Simulation summary

Calculations on the (101) surface of In₂BeSe₄ [I4̄, tetragonal] with r2SCAN+rVV10 (remark: may be polar) yield a γ_surf of 0.59 J m-2.
With PBEsol, we obtain for CaRhSi3 [I4mm] an E_form of -0.69 eV atom⁻¹.
Calculations on Ca3GaAs3 [Pnma] with r2SCAN yield a volume of 24.6 Å3/atom.
Calculations on double perovskite MgBa₂TeO₆ with r2SCAN+rVV10 yield a net magnetization of 0.00 μB per atom.